Calculated properties

AlV7 (R-3m), Zn substituting for Al (Zn_Al), 1 in 4 | DFT (PBEsol) | density of states N(E) averaged over approximately EF ± 0.4 eV: 1.284 states/eV per atom
WCr3 (Fm-3m), neutral Cr vacancy (next to 8 Cr), 32-atom cell | DFT (PBEsol) (remark: doubtful) | density of states N(E) averaged over approximately EF ± 0.4 eV: 0.765 states/eV per atom
NbMn2 (P63/mmc) | DFT (LDA) | density of states N(E) averaged over approximately EF ± 0.4 eV: 1.448 states/eV per atom
FePd4Pt4 (C2/m) | TASK | density of states N(E) averaged over approximately EF ± 0.4 eV: 0.924 states/eV per atom | spin polarization near EF: -19.21 % | maximum atom-resolved spin moment: 3.645 Bohr magnetons
Sn4AgSb5 (I4/mmm), neutral antisite Ag on the Sn sublattice (AgSn) (site 1 of 2), 50-atom cell | DFT (PBEsol) | density of states N(E) averaged over approximately EF ± 0.4 eV: 0.510 states/eV per atom
Ta6Nb2CN3 (P2/m) | hybrid DFT (HSE06) | density of states N(E) averaged over approximately EF ± 0.4 eV: 0.342 states/eV per atom
Zn2Pd8As (Immm), neutral antisite Zn on the Pd sublattice (ZnPd) (next to 8 Pd and 4 Zn), 33-atom cell | DFT (PBEsol) | density of states N(E) averaged over approximately EF ± 0.4 eV: 0.410 states/eV per atom
delta-Pd2Al3 (P-3m1), Cu substituting for Pd, 1 in 18 | rVV10 | density of states N(E) averaged over approximately EF ± 0.4 eV: 0.238 states/eV per atom
LaRhAl4Si2 (P4/mmm), In substituting for Al, 1 in 16 | DFT (r2SCAN) | density of states N(E) averaged over approximately EF ± 0.4 eV: 0.288 states/eV per atom
Sc7Y (Fm-3m), La substituting for Y (LaY), 1 in 4 | DFT (LDA) | density of states N(E) averaged over approximately EF ± 0.4 eV: 1.854 states/eV per atom
Nb4WC2N3 (P-6m2) | r2SCAN+SOC | density of states N(E) averaged over approximately EF ± 0.4 eV: 0.313 states/eV per atom
Ti3Co2Ga3 (P31m), neutral Ga vacancy, 24-atom cell | DFT (r2SCAN) | density of states N(E) averaged over approximately EF ± 0.4 eV: 0.590 states/eV per atom
TaMo3Se6Te2 (P1), neutral Se vacancy (site 5 of 6), 24-atom cell | SG4 | density of states N(E) averaged over approximately EF ± 0.4 eV: 0.185 states/eV per atom
La4GeSb (P2_1/m) | DFT (LDA) | density of states N(E) averaged over approximately EF ± 0.4 eV: 1.104 states/eV per atom
Fe4CoB2Si (Fmmm), Ga substituting for B, 1 in 8 | optPBE-vdW | density of states N(E) averaged over approximately EF ± 0.4 eV: 1.028 states/eV per atom | spin polarization near EF: -46.43 % | cell spin magnetic moment: 30.09 Bohr magnetons | maximum atom-resolved spin moment: 1.792 Bohr magnetons
Ti3WMo2B4 (Amm2) | hybrid DFT (HSE06) | density of states N(E) averaged over approximately EF ± 0.4 eV: 0.262 states/eV per atom
Cu10ZrHf5 (I4mm) | DFT (r2SCAN) | density of states N(E) averaged over approximately EF ± 0.4 eV: 0.540 states/eV per atom | Zr3Cu5–Hf3Cu5 mixing energy (P4/mmm endmembers as reference): -1.799 meV atom⁻¹
L12 Rh3Ti, Sb substituting for Rh (SbRh), 1 in 24 | DFT (LDA) | density of states N(E) averaged over approximately EF ± 0.4 eV: 0.805 states/eV per atom
Pd3Te2 (R32) | TM | density of states N(E) averaged over approximately EF ± 0.4 eV: 0.385 states/eV per atom
Zr2Cu2Ga3 (P21/m), neutral Ga vacancy (3-fold site), 28-atom cell | DFT (r2SCAN) | density of states N(E) averaged over approximately EF ± 0.4 eV: 0.457 states/eV per atom
AuRu2Y5 (Fmmm), Ag substituting for Au (AgAu), 1 in 4 | DFT (PBEsol) | density of states N(E) averaged over approximately EF ± 0.4 eV: 0.802 states/eV per atom
In5CoLa (P4/mmm), Fe substituting for Co (FeCo), 1 in 4 | DFT (PBEsol) | density of states N(E) averaged over approximately EF ± 0.4 eV: 0.512 states/eV per atom | spin polarization near EF: -8.35 % | cell spin magnetic moment: 0.877 Bohr magnetons | maximum atom-resolved spin moment: 1.530 Bohr magnetons
Al3RhHf2 (R-3m), Ni substituting for Rh (NiRh), 1 in 4 | DFT (r2SCAN) | density of states N(E) averaged over approximately EF ± 0.4 eV: 0.686 states/eV per atom
AlSc2YC (P4/mmm), neutral antisite Y on the Al sublattice (YAl), 30-atom cell | r2SCAN+SOC | density of states N(E) averaged over approximately EF ± 0.4 eV: 0.534 states/eV per atom